[HSE06 ΔSCF on r2SCAN+rVV10 geometries] amorphous SiO2 with a surface OH density of 4.1 nm⁻², C atom (in a molecule with no bond to the surface; bonded to 2 H and 2 C; one of 2 alike) of intact adsorbed BuPO3H2, adsorbate coverage of 0.69 per nm² (remark: not checked against measurements; one small patch, and a learned potential made the glass; the surface is metastable, as it has a lower form): core-level C 1s binding-energy shift (relative to C bonded to 2 H and 2 C in gaseous BuPO3H2, a mean over 2 such atoms) = -0.77 eV
[PBEsol ΔSCF on r2SCAN+rVV10 geometries] OH-terminated m-HfO2(-111) (terminal OH: 2.3 nm⁻², bridging OH: 2.3 nm⁻²), C atom (bonded to 2 H and 2 C; one of 2 alike) of intact adsorbed BuNH2, adsorbate coverage of 0.76 per nm² (remark: not checked against measurements): core-level C 1s binding-energy shift (relative to C bonded to 2 H and 2 C in gaseous BuNH2, a mean over 2 such atoms) = -0.35 eV